DFT results

trigonal SiO₂ [P3₁21], α-quartz structure, (01-11)[2-1-10] shear, all other stress components relaxed by r2SCAN (remark: the indices depend on the axes' setting, which may be turned 180° about c from the usual one) => volume strain εV under 1.4% applied shear strain 0.0 %, volume strain εV under 3.5% applied shear strain 0.0 %, volume strain εV under 7% applied shear strain -0.1 %, volume strain εV under 10.5% applied shear strain -0.5 %, volume strain εV under 14% applied shear strain -1.2 %, volume strain εV under 17.5% applied shear strain -2.2 %
an interstitial O2 molecule in amorphous In-Zn oxide (In:Zn = 1:5), at a site beside a void where it rests at charge 0 as a triplet O2 molecule, with O bonded to Zn at 2.27 Å, and O bonded to Zn at 2.34 Å, Zn at 2.50 Å by r2SCAN (remark: a learned potential made the glass; not checked against measurements, and a related check on crystals missed; one site in one model; in a larger cell the conduction band may take its electrons) => correlation energy U 0.80 eV
hydroxylated α-Al₂O₃(0001) surface with 15.3 bridging OH groups per nm², surface O atom (bonded to H and 2 Al, and to Ti of the adsorbate; donating 2 H bonds to O; 0.1 Å below the adsorbate-free surface's top heavy atom) beside the adsorbed product of the step O-H* + O-TiCl3* → (O)2TiCl2* + HCl (earlier: TiCl4 binds at O-H and loses Cl as HCl), areal coverage of 0.73 per square nanometer by PBEsol ΔSCF on r2SCAN+rVV10 geometries (remark: its lab check passed, but had no case like this; the product may have lower forms) => O 1s core-level binding energy (CLBE, from the surface's pre-adsorption vacuum level, aligned to one measured peak) 535.97 eV, XPS chemical shift of O 1s from the substrate component 1.63 eV
dissociation of gaseous Ta(SH)₃ into Ta(SH)₂ and SH by PBE0-D3(BJ)//ωB97X-D3(BJ) (remark: not checked against measurements; a ground state's spin is unsure; the neutral has a lower form) => BDE at 0 K 3.88 eV
monoclinic InGaZnO₄ [P2/m], nitrogen-vacancy pair (N_{O}–V_{O}), cation-ordered, O sites with 2 Ga + 2 Zn (mean 2.03 Å) and 3 In + 1 Zn (mean 2.12 Å) neighbours, moment 0 μB in charge state +3 and 1 μB in charge state +2 by DD-r2SCAN (remark: one charge is never the lowest (negative U); the pair isn't bound at some charges) => (3+/2+) thermodynamic transition level above the valence band edge 0.96 eV, (3+/2+) thermodynamic transition level below the conduction band edge 3.12 eV
gas-phase dissociative ionization e⁻ + TiCpH3 → TiCpH2 + H⁺ + 2 e⁻ by r2SCAN-D4//ωB97X-D3(BJ) (remark: not checked against measurements) => thermodynamic threshold energy at 0 K 16.09 eV
chlorine interstitial (Cl_i) in amorphous In₂O₃, at a site where it rests at charge -1 as a chloride ion, with Cl bonded to In at 2.67 Å, In at 2.72 Å, In at 2.89 Å, In at 2.96 Å, Fermi level at the conduction band minimum, against ½Cl2 by HISS (remark: a learned potential made the glass; not checked against measurements; one site in one model) => formation energy in charge state -1 -0.09 eV
gaseous bis(acetylacetonato)zinc (Zn(acac)2), Zn atom (bonded to 4 O), isolated gas-phase molecule by PBEsol ΔSCF on r2SCAN+rVV10 geometries (remark: its lab check passed, but lacked some of these elements; its calibration, in a metal, may not carry over) => binding energy Eb of the zinc 2p3/2 level with respect to the vacuum level on a scale anchored to one measured peak 1027.05 eV